Q: What does r2SCAN on HSE06 geometries give for Be on Al's site next to a vacancy of N in wurtzite AlN (space group P63mc) (charge +1, spin 1/2, about Cs symmetry, nucleus: Al with 3 N at 1.84 to 1.85 Å, with the most spin, mean of 2 alike)?
A: The aluminum-27 nuclear quadrupole coupling eQV_zz/h is 20.3 MHz and the site spin magnetisation (Voronoi-cell integration) is 0.241 electrons.

Q: What does HSE06 on r2SCAN geometries give for an In atom (bonded to 6 O; to 5 O without the defect; 3.94 Å from the defect) at an O vacancy with one H 2.6 Å away (charge -1; as H on metal; the missing O was bonded to 1 In, 1 Ga and 2 Zn; the metals nearest to the vacant site are Ga at 1.6 Å, In at 1.7 Å, Zn at 2.2 Å, Zn at 2.3 Å and Zn at 3.6 Å) in amorphous In-Ga-Zn oxide (In:Ga:Zn = 2:1:1) (remark: such values missed their lab check, which had only other elements; a learned potential made the glass; metals trap two of the electrons, and in HSE06 such forms are almost never as stable as charge +1)?
A: The quadrupole coupling constant C_Q of ¹¹⁵In is -293 MHz.

Task: estimate the r2SCAN ΔSCF result for a substitutional Lu impurity at the Hf site neighboring a substitutional C impurity at the O site in baddeleyite-type HfO₂ (charge +3, on the O site with 3 Hf at 2.04 to 2.14 Å, atom: Lu with 6 O at 2.11 to 2.29 Å, part of the defect) (remark: such values missed their lab check, which had only other elements).
Answer: Lu 4d XPS chemical shift vs. Lu on the Hf site (q = -1) 1.10 eV, Lu 4d initial-state CLS vs. Lu_Hf (q = -1) 1.13 eV and final-state contribution to the Lu 4d core-level shift relative to Lu on the Hf site in charge state -1 -0.03 eV

Q: What does r2SCAN on HSE06 geometries give for Pt on In's site in zinc-blende InP (space group F-43m) (charge +1, spin 1, about Cs symmetry, nucleus: In with 4 P at 2.55 to 2.61 Å, 4.17 Å from the atom with the most spin) (remark: the ground state is unsure)?
A: The site spin magnetisation (Voronoi-cell integration) is 0.025 electrons.

Task: estimate the HSE06 hybrid DFT result for a substitutional Ti impurity at the Si site neighboring a substitutional Mg impurity at the Si site in 4H-SiC (4H polytype, charge 0, spin 1, on the quasi-cubic site of Si and the quasi-cubic site of Si, about C1 symmetry, nucleus: C with 3 Si at 1.85 to 1.87 Å and 1 Mg at 2.14 Å, with the most spin) (remark: the ground state is unsure).
Answer: smallest-magnitude principal value of the ¹³C hyperfine tensor -2.51 MHz, ¹³C hyperfine principal value A_2 (intermediate in magnitude) -3.70 MHz, A(¹³C) principal value (largest in magnitude) 68.4 MHz and core-polarization contribution to the ¹³C isotropic hyperfine coupling constant -27.9 MHz

Q: What does rev-vdW-DF2 give for SiH₃Cl(ad) → SiH₃(ad) + Cl(ad) on RuSi(110) (CsCl prototype, Ru/Si-terminated) with CO precoverage 6.2 nm⁻² (in-plane cell area 0.97 nm²) (remark: this method missed its lab check on clean surfaces' barriers; it may split as it lands)?
A: The activation energy from the adsorbed reactant is 0.80 eV.

Q: What does rev-vdW-DF2//r2SCAN+rVV10 give for the etch step (*O)3SiF + Cl(g) → (*O)2SiClF + *O• (Cl• breaking the Si-O back bond, from the Si side) on a-SiO₂ with an areal fluorine density of 4.1×10¹⁴ cm⁻² (Si site, starting bonds (Å): F 1.56, O 1.61, O 1.62, O 1.63, cell 1.45 nm²) (remark: not checked against measurements; one patch of a glass that a learned potential made; one site of one small amorphous model; the surface is metastable, as it has a lower form; without the halogen atom's spin-orbit coupling)?
A: The ΔE_ads before reaction (negative if bound) is -0.37 eV, the reaction energy from the separated reactants to the product is 0.40 eV and the reaction energy from the separated reactants to the product, at the best site found is 0.17 eV.

Task: estimate the r2SCAN meta-GGA result for an In-atom interstitial in amorphous SiCN:H film material with hydrogen concentration of 21 at.% (charge state +2, averaged over the lowest-energy site in each cell) (remark: the glass is a bond-switching model; the guest binds to a flaw of the glass in some cells; charge or spin leaves the guest in some cells).
Answer: Bader charge of In 0.94 e and total magnetization 1 Bohr magnetons

Task: estimate the PBEsol on rescaled r2SCAN geometries result for a freestanding NW (wire axis ∥ [2-1-10], D = 1.08 nm) of Ni₂Al₃ (space group P-3m1) (Al₁₆Ni₁₁ per period, 27 atoms in total).
Answer: N(E_F) 0.521 states/(eV atom)

Q: What does LAK on r2SCAN geometries give for an O atom (bonded to 1 In, 1 Ga and 2 Zn; 3.08 Å from the defect) at an O vacancy with one H 3.7 Å away (charge -1; as H on metal; the missing O was bonded to 4 In; the metals nearest to the vacant site are Ga at 1.7 Å, In at 1.7 Å, In at 1.8 Å, In at 3.2 Å and Zn at 3.6 Å) in amorphous In-Ga-Zn-O (In:Ga:Zn = 4:1:1) (remark: such values missed their lab check; a learned potential made the glass; it may ionize in a larger cell; metals trap two of the electrons, and in HSE06 such forms are almost never as stable as charge +1)?
A: The nuclear quadrupole coupling constant C_Q of ¹⁷O is 2.65 MHz.

Q: What does r2SCAN on r2SCAN+rVV10 geometries give for intact adsorbed SiH3(NMe2) on Ru(0001) surface with a monolayer of hydrogen adsorbed at fcc hollow sites (areal coverage of 0.99 per square nanometer)?
A: The post-adsorption work function φ is 4.05 eV.

Task: estimate the r2SCAN meta-GGA result for ZnTe:P (F-43m, N_P = 2.8×10²⁰ cm⁻³, 1.56% of Te sites) (periodically arranged neutral impurities, cell dimensions from r2SCAN+rVV10 for the undoped crystal, no spin-orbit interaction) (remark: not checked against measurements).
Answer: E_V(doped) − E_V(undoped) with the host cores aligned 0.028 eV, spectral weight P_Km(k) of the valence band edge state 98 %, projection of the VBM state onto P 1.9 %, CBM energy of the doped crystal relative to the pristine CBM, after alignment at the host cores 0.006 eV, Bloch spectral weight of the CB edge 99 % and atom-projected weight of P at the conduction band edge E_C 0.9 %